{"formula": "ilmenite-type MnSnO3", "xc": "DFT-PBEsol", "magnetization M [Bohr magnetons per atom]": 0.00}
{"formula": "Ru3Ni", "sg": "Pmmm", "case": "at 5 GPa", "xc": "DFT-PBEsol", "first-shell Ru bond distance (max.) [Å]": 2.659, "relative change in volume ΔV/V_0 [%]": -1.517}
{"formula": "Cd2Zn4S3Te3", "sg": "Cm", "case": "+1% biaxial strain in the (001) plane", "xc": "DFT-r2SCAN", "calculated minimum direct band gap [eV]": 1.031}
{"formula": "ordered InTe0.5Se0.5", "case": "two-dimensional (2D) nanosheet", "xc": "DFT-HSE06", "calculated minimum direct band gap [eV]": 1.930}
{"formula": "Pd5NiTe6", "sg": "P-3m1", "case": "-0.75% uniaxial strain along [0001]", "xc": "DFT-PBE", "average Poisson strain [%]": 0.241}
{"formula": "Lu2CdS4", "sg": "Fd-3m", "xc": "DFT (LDA)", "effective mass of electrons [m₀]": 0.20}
{"formula": "Ta2CuAl", "sg": "Pmmm", "xc": "SCAN", "calculated VBM–CBM gap [eV]": 0.00}
{"formula": "YScSi2O7", "sg": "C2", "case": "+1.5% biaxial strain in the (001) plane, other dimensions held", "xc": "DFT-PBE", "calculated VBM–CBM gap [eV]": 4.43}